DFT results

| crystal | symmetry | theory | bulk modulus [GPa] |
|---|---|---|---|
| MgHgS2 | R3m | PBEsol+D3(BJ) | 63 |